Calculated properties

Si(110), with one H on each top Si atom versus amorphous SiO2 with 4.1 OH per nm², initial uptake of SnCl4 with no inhibitor, precursor pressure of 10 Pa
functional: transition-state theory on r²SCAN+rVV10 (no better than guessing on published processes)
remark: this method missed its lab check on sticking probabilities; first steps on ideal surfaces, not a film's selectivity; one patch of a glass that a learned potential made; the limits are for a further step that takes 1 s or no time; the slab has a lower form; this approach missed its lab check on selectivity; uptake on SiO2 may be too low
lower limit of log10 of the uptake rate on H-terminated Si(110) over that on SiO2 (250 °C): -14.4
lower limit of log10 of the uptake rate on H-terminated Si(110) over that on SiO2 (400 °C): -11.1
lower limit of log10 of the uptake rate on H-terminated Si(110) over that on SiO2 (550 °C): -9.0
upper limit of log10 of the uptake rate on H-terminated Si(110) over that on SiO2 (250 °C): -10.1
upper limit of log10 of the uptake rate on H-terminated Si(110) over that on SiO2 (400 °C): -7.8
upper limit of log10 of the uptake rate on H-terminated Si(110) over that on SiO2 (550 °C): -6.2